First-principles data

Compound, System, Functional, Remark, Result
formation of CH3CHCH2* and an adsorbed hydrogen atom from CH3CH2CH2* on silicon-terminated C49-type TiSi2(021) (Miller indices for a < c < b), -, harmonic transition-state theory on RPBE//rev-vdW-DF2, -, "log10 of the forward rate constant in s⁻¹ (200 °C) -4.5; log10 of the forward rate constant in s⁻¹ (300 °C) -1.5; log10 of the forward rate constant in s⁻¹ (400 °C) 0.6; log10 of the backward rate constant in s⁻¹ (300 °C, per site at unit coverages) 2.9"
surface reaction Ta(NH2)Br3(ads) + H(ads) → Ta(NH2)Br2(ads) + HBr(ads) on N-terminated ε-TaN(10-11), -, harmonic transition-state theory on optB88-vdW//rev-vdW-DF2, "the same calculation in rev-vdW-DF2 missed its lab check on barriers; the surface itself rearranges; only an estimate, as no saddle converged", "log10 of the forward rate constant in s⁻¹ (200 °C, per site at unit coverages) -50.0; log10 of the forward rate constant in s⁻¹ (300 °C, per site at unit coverages) -38.9; log10 of the forward rate constant in s⁻¹ (400 °C, per site at unit coverages) -31.0; log10 of the backward rate constant in s⁻¹ (300 °C, per site at unit coverages) -21.3"
the reaction AlHCl* → AlCl* + H* on Al-terminated Al3Ti(110), -, harmonic transition-state theory on r2SCAN+rVV10//rev-vdW-DF2, the same calculation in rev-vdW-DF2 missed its lab check on barriers, "log10 of the forward rate constant in s⁻¹ (200 °C) 9.5; log10 of the forward rate constant in s⁻¹ (300 °C) 10.2; log10 of the forward rate constant in s⁻¹ (400 °C) 10.7; log10 of the backward rate constant in s⁻¹ (300 °C, per site at unit coverages) 10.5"
reaction Ru(EtCp)2* → Ru(cyclo[C(CHCH3)CHCHCHCH])(EtCp)* + H* on Ru(0001) precovered with 7.5 O per nm², surface cell area 1.59 nm², harmonic transition-state theory on r2SCAN+rVV10//rev-vdW-DF2, "the same calculation in rev-vdW-DF2 missed its lab check on clean surfaces' barriers; the barrier may be too high, as the path starts above the reactants' lowest state; may be too fast, as any rise to the separated fragments isn't counted", log10 of the forward rate constant in s⁻¹ (200 °C) 4.2; log10 of the forward rate constant in s⁻¹ (300 °C) 5.8; log10 of the forward rate constant in s⁻¹ (400 °C) 6.8
bond scission of adsorbed AlH3 that gives AlH2* and H* on copper (111), -, harmonic transition-state theory on optB88-vdW//rev-vdW-DF2, the same calculation in rev-vdW-DF2 missed its lab check on barriers, "log10 of the forward rate constant in s⁻¹ (200 °C) 12.6; log10 of the forward rate constant in s⁻¹ (300 °C) 12.7; log10 of the forward rate constant in s⁻¹ (400 °C) 12.7; log10 of the backward rate constant in s⁻¹ (300 °C, per site at unit coverages) 12.2; log10 of the reaction probability per collision from the gas (300 °C) 0.0"
elementary step CH3C(CH3)N* + O* → CH3C(CH2)N* + OH* on Mo(110), -, harmonic transition-state theory on rev-vdW-DF2, this method missed its lab check on barriers, "log10 of the forward rate constant in s⁻¹ (200 °C, per site at unit coverages) 0.0; log10 of the forward rate constant in s⁻¹ (300 °C, per site at unit coverages) 2.2; log10 of the forward rate constant in s⁻¹ (400 °C, per site at unit coverages) 3.7; log10 of the backward rate constant in s⁻¹ (300 °C, per site at unit coverages) 6.6"
"δ-Ni2Si(100) (axes b < a < c), Ni-terminated: cyclo[CH(SiI2)CHCHCHCH]* → cyclo[CH(SiI)CHCHCHCH]* + I*", -, harmonic transition-state theory on RPBE//rev-vdW-DF2, -, "log10 of the forward rate constant in s⁻¹ (200 °C) 11.5; log10 of the forward rate constant in s⁻¹ (300 °C) 11.6; log10 of the forward rate constant in s⁻¹ (400 °C) 11.7; log10 of the backward rate constant in s⁻¹ (300 °C, per site at unit coverages) 8.7"
CH3OH(a) → CH2OH(a) + H(a) on the Si-terminated (112) face of the tetragonal polymorph of MoSi2, -, harmonic transition-state theory on rev-vdW-DF2, this method missed its lab check on barriers, "log10 of the forward rate constant in s⁻¹ (200 °C) -3.6; log10 of the forward rate constant in s⁻¹ (300 °C) -0.8; log10 of the forward rate constant in s⁻¹ (400 °C) 1.2; log10 of the backward rate constant in s⁻¹ (300 °C, per site at unit coverages) -4.6; log10 of the reaction probability per collision from the gas (300 °C) -11.4"
reaction Ti(CH3CH(CH3)O)(NH)* → Ti(CH3CH(CH3)O)* + NH* on N/Ti-terminated TiN(100), -, harmonic transition-state theory on optB88-vdW//rev-vdW-DF2, the same calculation in rev-vdW-DF2 missed its lab check on barriers, "log10 of the forward rate constant in s⁻¹ (200 °C) -16.2; log10 of the forward rate constant in s⁻¹ (300 °C) -11.1; log10 of the forward rate constant in s⁻¹ (400 °C) -7.4; log10 of the backward rate constant in s⁻¹ (300 °C, per site at unit coverages) 9.7"
surface reaction C2H5_ads → CH3_ads + CH2_ads over Ni(111), -, harmonic transition-state theory on RPBE//rev-vdW-DF2, -, "log10 of the forward rate constant in s⁻¹ (200 °C) 2.9; log10 of the forward rate constant in s⁻¹ (300 °C) 4.7; log10 of the forward rate constant in s⁻¹ (400 °C) 6.1; log10 of the backward rate constant in s⁻¹ (300 °C, per site at unit coverages) 6.3"
the reaction CH3CH2C(O)CHCHC* → CH3CHC(O)CHCHC* + H* on Rh(211), -, harmonic transition-state theory on r2SCAN+rVV10//rev-vdW-DF2, the same calculation in rev-vdW-DF2 missed its lab check on barriers; the slab's lower magnetic state isn't used, "log10 of the forward rate constant in s⁻¹ (200 °C) 10.4; log10 of the forward rate constant in s⁻¹ (300 °C) 10.9; log10 of the forward rate constant in s⁻¹ (400 °C) 11.3; log10 of the backward rate constant in s⁻¹ (300 °C, per site at unit coverages) 6.5"
the reaction AlF2I* → AlFI* + F* on Al-terminated γ-TiAl(110), -, harmonic transition-state theory on rev-vdW-DF2, this method missed its lab check on barriers, "log10 of the forward rate constant in s⁻¹ (200 °C) 6.4; log10 of the forward rate constant in s⁻¹ (300 °C) 7.6; log10 of the forward rate constant in s⁻¹ (400 °C) 8.4; log10 of the backward rate constant in s⁻¹ (300 °C, per site at unit coverages) 10.8; log10 of the reaction probability per collision from the gas (300 °C) 0.0"